Computed values

CdPdY (space group P-62m)
functional: GGA-PBEsol
average DOS within approximately ±0.4 eV of the Fermi level: 0.683 states/eV per atom